Simulation summary

At the LDA level, neutral Se_{Bi} in Bi2Te2Se (R-3m, rhombohedral) (35-atom supercell, elemental reference states) (remark: doubtful: it includes the strain energy of another functional's geometry) shows an E_form of 1.70 eV.
At the PET-OMat-S (machine-learned potential) level, neutral Vac_{Ni} in TiNiSi2 (P4/mmm, tetragonal) (32-atom supercell, elemental reference states) shows an E_form of 0.91 eV.